Calculated properties

Formula & Case & Theory & Remark & net Nb atom uptake per ALD cycle at 300 °C [atoms/nm²] & net Si atom uptake per ALD cycle at 300 °C [atoms/nm²] & net Nb atom uptake per ALD cycle at 400 °C [atoms/nm²] & net Si atom uptake per ALD cycle at 400 °C [atoms/nm²] \\
\hline
NbCl$_5$/Si$_2$Cl$_6$/H$_2$ thermal ALD of NbSi$_2$ (dosed in that order) on Si-terminated NbSi$_2$(10$\bar{1}$2) & doses: 10 Pa for 2 s then 100 Pa for 10 s then 100 Pa for 10 s, with 5 s purges & a mean-field microkinetic model on r²SCAN+rVV10//rev-vdW-DF2 (worse than guessing on published processes) & this model missed its lab check; some by-products' volatility is assumed; saturation is unsure, as dense layers rebuild the surface; etching; that may be false, as this functional puts deposition too far uphill; the amount may depend on the film's assumed reach & -5.0 & -10 & -5.0 & -10 \\